{"formula": "In4CuCa", "sg": "P21/m", "case": "neutral V_Cu center, 24-atom simulation cell, with respect to the elemental phases", "xc": "optB88-vdW", "remark": "doubtful: it includes the strain energy of another functional's geometry", "defect formation enthalpy ΔHf [eV]": 0.04}
{"formula": "CsVSe3", "sg": "C2221", "case": "neutral Cs vacancy, 40-atom cell, from the pure elements", "xc": "vdW-DF3-opt2", "remark": "doubtful: it includes the strain energy of another functional's geometry", "defect formation enthalpy ΔHf [eV]": 3.51}
{"formula": "Y3LaTe4", "sg": "Cmmm", "case": "neutral N_i center, 48-atom simulation cell, with respect to the elemental phases", "xc": "r2SCAN+rVV10", "defect formation enthalpy ΔHf [eV]": -2.49}
{"formula": "AgKRbP", "sg": "Amm2", "case": "neutral V_Ag center, 32-atom simulation cell, with respect to the elemental phases", "xc": "DFT-PBEsol", "defect formation enthalpy ΔHf [eV]": 1.52}